Simulation summary

HISS gives Ba4N2HBr (space group R-3m, rhombohedral) a computed VBM–CBM gap of 2.30 eV.
HSE12 predicts that the (1 0 0) face of lithium barium gallium phosphide LiBaGaP2 (space group C2/m, monoclinic) (16.2 Å slab) has a computed VBM–CBM gap of 1.40 eV.
hybrid DFT (HSE06) predicts that the (0 0 1) face of Ti2Ni3 intermetallic (space group Cmcm, orthorhombic) (6.4 Å slab) has a computed VBM–CBM gap of 0.00 eV.
PBEsol+DMFT predicts that TlInCuCl2Br2 (space group Cmcm) has a computed VBM–CBM gap of 0.00 eV.
DFT (LDA) gives HfTiCrIr (space group I4/mmm) a computed VBM–CBM gap of 0.00 eV.
HISS predicts that the (1 0 0) face of francium rubidium hydride FrRb4H5 (space group Immm, orthorhombic) (8.5 Å slab) has a computed VBM–CBM gap of 3.28 eV.
hybrid DFT (HSE06) gives the (0 1 0) face of Na2CN2 (space group C2/m, monoclinic) (4.9 Å slab) a computed VBM–CBM gap of 3.71 eV.
HISS gives the (11-20) surface of Co2Sb3 (space group R-3c) (9.6 Å film) a computed VBM–CBM gap of 0.00 eV.
hybrid DFT (HSE06) predicts that the (1 1 0) face of Sc4ZrAg intermetallic (space group P4/mmm, tetragonal) (9.0 Å slab) has a computed VBM–CBM gap of 0.00 eV.
DFT (r2SCAN) gives the (0 0 1) face of calcium oxide CaO2 (space group Immm, orthorhombic) (9.1 Å slab) a computed VBM–CBM gap of 2.39 eV.
HISS predicts that the (1 0 0) face of beryllium cadmium selenide BeCdSe2 (space group Pmn2_1, orthorhombic) (5.8 Å slab) has a computed VBM–CBM gap of 3.44 eV.
hybrid DFT (HSE06) gives NbTa7Mo intermetallic (space group Imm2, orthorhombic) a computed VBM–CBM gap of 0.00 eV.
OFR2 gives LaLu3Cr4C2Si4 (space group Amm2) a computed VBM–CBM gap of 0.00 eV.
DFT (PBEsol) predicts that the (1 1 0) face of PdAsO4 (space group I4_1md, tetragonal) (6.9 Å slab) has a computed VBM–CBM gap of 0.00 eV.
r2SCAN+rVV10 gives the (100) surface of CoCu4Al5 (space group C2/m) (15.0 Å film) a computed VBM–CBM gap of 0.00 eV.
HISS gives the (110) surface of La2NSeF (space group C2/m) (7.6 Å film) (remark: doubtful: the cells may differ in a second way, such as a distortion that only some of them made, so their differences needn't come from the stated change) a computed VBM–CBM gap of 2.86 eV.